Calculated properties

Within SevenNet-0 (machine-learned potential), CaLa2O4 (space group Fd-3m) (remark: without LO-TO splitting) is found to have a highest phonon wavenumber at q = 0 (without LO–TO splitting) of 455 cm^-1.